{"compound": "Ta_Hf at the 180° domain wall on (010) in polar orthorhombic Hf₀.₅Zr₀.₅O₂ (space group Pca2_1)", "system": "X2^- mode changes sign across the DW, polar layers unshifted (locally Pbca), [001] layered cation ordering, q = +1, site (0, 0, 0) in the nonpolar reference cell, 1 defect/53 Å² of DW, DW motion by O shifts across the cation plane", "method": "r²SCAN+rVV10", "remark": "not checked against measurements", "domain-wall propagation barrier in the absence of the defect, at equal wall area [eV]": 0.743}
{"compound": "the gas-phase protolysis Ru(EtCp)(dmpd) + CH3OH → Ru(CH3O)(EtCp) + Hdmpd", "system": "Hdmpd: 2,4-dimethyl-1,3-pentadiene, dmpd: 2,4-dimethylpentadienyl", "method": "PW6B95-D3(BJ)//ωB97X-D3(BJ)", "remark": "the same calculation in ωB97M-V missed its lab check on activation energies; the saddle lies below the separated products", "ΔH‡ (298 K, singlet path, vs. separated reactants) [kJ mol⁻¹]": 83.4}
{"compound": "CaNi2Zn3", "space_group": "P6/mmm", "system": "r2SCAN structure", "method": "r2SCAN meta-GGA", "ballistic conductance per unit area across the (0001) plane [×10¹⁵ S/m²]": 0.725, "ballistic conductance per unit area across the (101̄0) plane [×10¹⁵ S/m²]": 0.480, "ballistic conductance per unit area across the (112̄0) plane [×10¹⁵ S/m²]": 0.472, "ballistic conductance per unit area across the (101̄1) plane [×10¹⁵ S/m²]": 0.732}
{"compound": "WSi₂", "space_group": "I4/mmm", "system": "vacancy-mediated migration of Au, on the Si sublattice, in a pair with one Si vacancy", "method": "r2SCAN meta-GGA", "remark": "not checked against measurements; activation energies built on it missed their lab check", "in-plane migration barrier, (001) plane [eV]": 0.71, "upper bound on the migration barrier for three-dimensional diffusion [eV]": 1.67, "highest saddle-point energy for solute jumps, relative to the most stable solute–vacancy pair [eV]": 0.45}
{"compound": "the gas-phase protolysis MoOF4 + N2H4 → MoO(NH2NH)F3 + HF", "method": "PW6B95-D3(BJ)//ωB97X-D3(BJ)", "remark": "the same calculation in ωB97M-V missed its lab check on activation energies", "ΔH‡ (298 K, singlet path, vs. separated reactants) [kJ mol⁻¹]": -10.2}
{"compound": "surface-bound AlF₂I on aluminum-terminated Al₃Ti(110)", "method": "detailed balance with unit sticking on r²SCAN+rVV10//rev-vdW-DF2", "remark": "the same calculation in rev-vdW-DF2 missed its lab check on binding energies", "log10 of the rate constant for desorption in s⁻¹ at 200 °C": -8.4, "log10 of the rate constant for desorption in s⁻¹ at 300 °C": -3.9, "log10 of the rate constant for desorption in s⁻¹ at 400 °C": -0.8}
{"compound": "the gas-phase reaction Bi(nPr)Cl2 → BiCl2 + nPr", "method": "a collision-limit estimate on PBE0-D3(BJ)", "remark": "not checked against measurements", "upper-limit estimate of log10(k∞ / s⁻¹) at T = 200 °C": -2.2, "upper-limit estimate of log10(k∞ / s⁻¹) at T = 300 °C": 1.6, "upper-limit estimate of log10(k∞ / s⁻¹) at T = 400 °C": 4.3}
{"compound": "Ru(0001), with a quarter layer of O in hcp hollows (2×2)", "system": "surface Ru atom (bonded to 9 Ru, and to N of the adsorbate; 1.1 Å below the adsorbate-free surface's top heavy atom; one of 2 alike) beside intact adsorbed Hf(NMe2)4, coverage 0.99 per nm²", "method": "r²SCAN on r²SCAN+rVV10 geometries", "Ru Bader charge (ground state) [e]": 0.17, "final-state Bader charge of Ru, including the core-hole charge [e]": -0.13}
{"compound": "amorphous Si₃N₄ with 4.3 NH₂ and 4.3 NH per 100 Å² of surface", "system": "reaction [C4H10N]H* + HfCp(NMe2)3 → [C4H10N]Hf(C5H5)(NMe2)2* + HNMe2 (HfCp(NMe2)3 = (cyclopentadienyl)tris(dimethylamido)hafnium) at a full inhibitor layer of butylamine (bound by BuNH2 → C4H11N*; 1.7 per nm²), 1.16 nm² surface unit cell", "method": "rev-vdW-DF2//r²SCAN+rVV10", "remark": "not checked against measurements; a product has no bond to the surface, and might desorb; its edge-sharing tetrahedra may be unusually reactive; one patch of a glass that a learned potential made; other bonds change too; the slab has a lower form", "energy of the adsorbed products relative to the separated reactants [eV]": -0.51, "ΔE, separated reactants → separated products [eV]": -0.19}
{"compound": "CrB-type CaSi", "system": "(110) single crystal, transport along [001], fully diffuse surface scattering (p = 0)", "method": "r²SCAN + a Boltzmann size-effect model", "remark": "not checked against measurements; its bulk resistivity comes from a calculation that missed its lab check", "ρ(295 K) of a square wire, w = h = 5 nm [μΩ-cm]": 52.2, "ρ(295 K) of a square wire, w = h = 10 nm [μΩ-cm]": 38.3, "ρ(295 K) of a square wire, w = h = 20 nm [μΩ-cm]": 31.0}
{"compound": "gas-phase reaction Ti(vinyl)4 → Ti(vinyl)3 + vinyl", "method": "CCSD(T)//PBE0-D3(BJ)", "remark": "not checked against measurements", "enthalpy of bond dissociation at 298 K [kJ mol⁻¹]": 257.3}
{"compound": "cyclo-[CCHCHCHCHCH] on Al-terminated RuAl(100)", "method": "rev-vdW-DF2", "d(C_ads–Al_surf), shortest [Å]": 2.01, "r_max(C–C), adsorbate-internal bonds [Å]": 1.41}